Simulation summary

La3Ag3Zn8 [C2/m], Hf substituting for La (site 1 of 2), 1 in 6 by PBEsol -> electronic density of states near the Fermi level (within about 0.4 eV) 0.593 states/eV per atom
NbMoSi(001) surface [Pnma], 8.0 Å thick layer by r²SCAN -> E_vac − EF 4.49 eV
α-P3N5 [C2/c], Se substituting for N (site 2 of 3), 1 in 20 by rMS-RPBEl -> total spin moment ms of the cell 0.999 Bohr magnetons, largest local spin magnetic moment μ_spin 0.174 Bohr magnetons
CaZnO2(001) surface [Pnma], 16.0 Å thick layer by HSE06 -> average nearest-neighbor distance 2.025 Å, film thickness (nucleus to nucleus) 15.54 Å, shortest interatomic distance 1.853 Å
Ta3GaN [Cmcm] by PET-OMat-S (machine-learned potential) -> compression modulus 214 GPa
In3AlPAs3 [Pm], lead substitutional on aluminum, substituted fraction x = 1/4 by LDA -> calculated E_gap (HOMO-LUMO) 0.000 eV
Sr3Au2Sn2(001) surface [C2/m], 7.6 Å thick layer by PBEsol -> E_vac − EF 3.28 eV
Hf2Rh2Au [P4/mbm] by MACE-MPA-0 (machine-learned potential) -> elastic stiffness coefficient c44 56.00 GPa, Hill-averaged Poisson ratio 0.393, longitudinal wave velocity of the polycrystalline aggregate 3.693 km/s, speed of sound (shear waves, polycrystal) 1.551 km/s, Debye temperature (elastic) 199.8 K